DFT results

Crystal, Space group, Theory, Formation energy [eV/atom]
MgW5O16, Pc, r2SCAN+U, -2.15